1. a-GaZnO (Ga:Zn = 5:1), O atom (bonded to 3 Ga; 2.36 Å from the defect) at interstitial H (charge -1; as H on metal; nearest metals Ga at 1.6 Å, Ga at 2.4 Å, Ga at 2.9 Å, Ga at 3.0 Å and Zn at 3.1 Å): r2SCAN (remark: not checked against measurements; a learned potential made the glass; usually not the lowest form at this charge; without the cell's charged background, about 0.2 eV higher per unit of positive charge; with the core hole its sign may differ) O 1s XPS binding energy shift (initial-state approximation) referenced to the mean of all O sites in the defect-free film -0.15 eV, initial-state O 1s core-level binding energy shift relative to the same atom in the defect-free structure -0.31 eV
2. RuAl(110) (clean surface), P atom (bonded to 3 Cl, and to Ru of the surface) of intact adsorbed PCl3, at a coverage of 1.00/nm²: RPBE ΔSCF on r2SCAN+rVV10 geometries (remark: its lab check passed, but had no case like this; at best metastable, as a reacted form is lower) phosphorus 2p3/2 electron binding energy below the Fermi level after calibration against a single experimental peak 131.46 eV